With DFT-PBEsol, we obtain for the (10-10) surface of MgGdAg [P-62m] (6.6 Å film) (remark: not the ground state; doubtful: the cell's symmetry or starting geometry may have kept it from a lower structure) a surface energy of 1.51 J m-2.